{"formula": "Si vacancy with added H near the interface of SiO2 on 4H-SiC(11-20)", "case": "site 2.3 Å into 4H-SiC from slab interface 1", "xc": "r²SCAN", "remark": "one site in one model; not checked against measurements", "H trapping energy relative to the H interstitial 6.8 Å into 4H-SiC (positive = bound), E_F = E_C of 4H-SiC [eV]": 3.13}